Simulation summary

amorphous Al2O3 with 7.2 OH per nm², F atom (in F5Mo; bonded to Mo; one of 4 alike) of reacted MoF6 (split into F5MoO (with O from the slab, with no bond to the surface) and F (on Al)), coverage 0.90 per nm² | r²SCAN+rVV10 (remark: one small patch, and a learned potential made the glass; the surface is metastable, as it has a lower form; includes a rearrangement of the slab; other products may be lower) | internuclear distance of the fluorine-molybdenum bond: 1.87 Å | Δz above the uppermost heavy atom of the adsorbate-free surface: -0.3 Å
structurally distorted (100)-oriented cubic TaN with a bare surface, F atom (in F6Mo; bonded to Mo; one of 2 alike) of reacted MoF6 (split into F5Mo (on N and Ta) and F (on Ta)), coverage 0.65 per nm² | r²SCAN+rVV10 (remark: the thin slab distorts; the surface is metastable, as it has a lower form; other products may be lower) | internuclear distance of the fluorine-molybdenum bond: 1.87 Å | Δz above the uppermost heavy atom of the adsorbate-free surface: 3.0 Å
Ru(0001)-(2×2) with 0.25 ML of O in hcp sites, F atom (bonded to Mo; one of 3 alike) of intact adsorbed MoF6, coverage 0.99 per nm² | r²SCAN+rVV10 (remark: partly dissociated, with a bond stretched by over 18%) | internuclear distance of the fluorine-molybdenum bond: 1.85 Å | Δz above the uppermost heavy atom of the adsorbate-free surface: 2.5 Å
adsorbate-free W(110), F atom (bonded to Mo, and to 2 W of the surface) of intact adsorbed MoF6, coverage 0.88 per nm² | r²SCAN+rVV10 (remark: partly dissociated, with a bond stretched by over 18%; at best metastable, as a reacted form is lower) | internuclear distance of the fluorine-molybdenum bond: 2.28 Å | smallest r(F–W) to a substrate atom: 2.14 Å | d_max(F–W) to the surface: 2.24 Å | Δz above the uppermost heavy atom of the adsorbate-free surface: 1.7 Å
a-InGaZnO4 functionalized with OH at 6.9 groups/nm², F atom (in F6Mo; bonded to Mo, and to In of the surface; one of 2 alike) of reacted MoF6 (turned into F6MoO (with O from the slab, on In and Zn)), coverage 0.86 per nm² | r²SCAN+rVV10 (remark: one small patch, and a learned potential made the glass; the surface is metastable, as it has a lower form; other products may be lower) | internuclear distance of the fluorine-molybdenum bond: 2.07 Å | adsorbate–substrate bond distance d(F–In): 2.31 Å | Δz above the uppermost heavy atom of the adsorbate-free surface: -0.3 Å
bare C54-TiSi2(001), F atom (bonded to Mo, and to Ti of the surface; one of 3 alike) of intact adsorbed MoF6, coverage 0.64 per nm² | r²SCAN+rVV10 (remark: the thin slab distorts; the surface is metastable, as it has a lower form; partly dissociated, with a bond stretched by over 18%; at best metastable, as a reacted form is lower; a bond of the surface opens) | internuclear distance of the fluorine-molybdenum bond: 2.10 Å | adsorbate–substrate bond distance d(F–Ti): 2.10 Å | Δz above the uppermost heavy atom of the adsorbate-free surface: 1.6 Å
adsorbate-free Co(0001), F atom (in F5Mo; bonded to Mo) of the adsorbed product of the step MoF6 → MoF5* + F*, coverage 1.19 per nm² | r²SCAN+rVV10 (remark: the product may have lower forms) | internuclear distance of the fluorine-molybdenum bond: 1.86 Å | Δz above the uppermost heavy atom of the adsorbate-free surface: 3.9 Å
adsorbate-free CoSi2(111) cut to expose an intact Si-Co-Si sandwich layer, F atom (in F4Mo; bonded to Mo; one of 3 alike) of reacted MoF6 (split into F4Mo (on Co and Si) and 2 × F (on Si)), coverage 0.91 per nm² | r²SCAN+rVV10 (remark: other products may be lower) | internuclear distance of the fluorine-molybdenum bond: 1.84 Å | Δz above the uppermost heavy atom of the adsorbate-free surface: 2.5 Å
p(2×1)-O/Mo(110) (0.5 ML, threefold hollow), F atom (bonded to Mo, and to Mo of the surface) of intact adsorbed MoF6, coverage 0.89 per nm² | r²SCAN+rVV10 (remark: partly dissociated, with a bond stretched by over 18%; at best metastable, as a reacted form is lower; a bond of the surface opens) | internuclear distance of the fluorine-molybdenum bond: 1.99 Å | adsorbate–substrate bond distance d(F–Mo): 2.20 Å | Δz above the uppermost heavy atom of the adsorbate-free surface: 1.0 Å
adsorbate-free Al(111), F atom (in F5Mo; bonded to Mo) of the adsorbed product of the step MoF6 → MoF5* + F*, coverage 0.91 per nm² | r²SCAN+rVV10 (remark: the product may have lower forms) | internuclear distance of the fluorine-molybdenum bond: 1.90 Å | Δz above the uppermost heavy atom of the adsorbate-free surface: 4.1 Å
(0001) face of beta-Si3N4 bearing 6.0 NH2 and 6.0 NH species per square nanometre, F atom (in F4H3MoN2; bonded to Mo; accepting 2 H bonds from N; one of 3 alike) of the adsorbed product of the step N-MoF5* + N2H4 → N-MoF4(NHNH2)* + HF (earlier: MoF6 binds at N-H and loses F as HF), coverage 0.67 per nm² | r²SCAN+rVV10 (remark: the product may have lower forms) | internuclear distance of the fluorine-molybdenum bond: 1.97 Å | length of the shortest hydrogen bond accepted from N (H to acceptor): 2.09 Å | Δz above the uppermost heavy atom of the adsorbate-free surface: 0.6 Å
bare monoclinic HfO2(-111), F atom (bonded to Mo, and to Hf of the surface; one of 3 alike) of intact adsorbed MoF6, coverage 0.76 per nm² | r²SCAN+rVV10 (remark: at best metastable, as a reacted form is lower) | internuclear distance of the fluorine-molybdenum bond: 2.01 Å | adsorbate–substrate bond distance d(F–Hf): 2.18 Å | Δz above the uppermost heavy atom of the adsorbate-free surface: 1.1 Å
clean (010) face of orthorhombic NiSi (Pnma, shortest axis b), F atom (in F5Mo; bonded to Mo; one of 2 alike) of reacted MoF6 (split into F4Mo (on Ni and Si) and 2 × F (on Si)), coverage 0.89 per nm² | r²SCAN+rVV10 (remark: the thin slab distorts; the surface is metastable, as it has a lower form; other products may be lower) | internuclear distance of the fluorine-molybdenum bond: 1.85 Å | Δz above the uppermost heavy atom of the adsorbate-free surface: 3.4 Å
adsorbate-free Rh(111), F atom (in F5Mo; bonded to Mo) of the adsorbed product of the step MoF6 → MoF5* + F*, coverage 1.01 per nm² | r²SCAN+rVV10 (remark: the product may have lower forms) | internuclear distance of the fluorine-molybdenum bond: 1.84 Å | Δz above the uppermost heavy atom of the adsorbate-free surface: 3.6 Å
hydroxylated anatase TiO2(001), with 4.7 terminal OH per nm², F atom (in F5Mo; bonded to Mo; one of 3 alike) of reacted MoF6 (split into F5MoO (with O from the slab, on Ti) and F (on Ti)), coverage 0.78 per nm² | r²SCAN+rVV10 (remark: the real surface's full reconstruction is left out; other products may be lower) | internuclear distance of the fluorine-molybdenum bond: 1.83 Å | Δz above the uppermost heavy atom of the adsorbate-free surface: 1.4 Å